First-principles data

[HSE06] V_O–2H complex near the HfSiO4/Si(001) interface, 0.4 Å deep in a-HfSiO4 from interface 1 (top (001) surface of Si) (remark: one site in one model; its depth differs with its charge; not checked against measurements): binding energy (positive if bound) relative to 2 free H atoms (Fermi level at the VBM of Si) = 5.46 eV
[HISS] an O vacancy with added 2 H near the interface of orthorhombic HfO2(100) on amorphous SiO2, 0.7 Å into the orthorhombic HfO2 from interface 1 (remark: one site in one model; not checked against measurements): binding energy (positive if bound) relative to 2 free H atoms (charge +1 before and after) = 4.70 eV, binding energy (positive if bound) relative to 2 free H atoms (charge 0 before and after) = 6.04 eV, binding energy (positive if bound) relative to 2 free H atoms (Fermi level at the CBM of orthorhombic HfO2) = 6.42 eV
[HSE06] defect complex V_Al + 2 H near the heterointerface of an amorphous Al2O3 film on amorphous InGaZnO4, at a depth of 1.8 Å in amorphous Al2O3 from interface 1 (remark: one site in one model; not checked against measurements): binding energy (positive if bound) relative to 2 free H atoms (charge 0 before and after) = 10.35 eV, binding energy (positive if bound) relative to 2 free H atoms (charge -1 before and after) = 10.30 eV, binding energy (positive if bound) relative to 2 free H atoms (Fermi level at the VBM of amorphous InGaZnO4) = 11.06 eV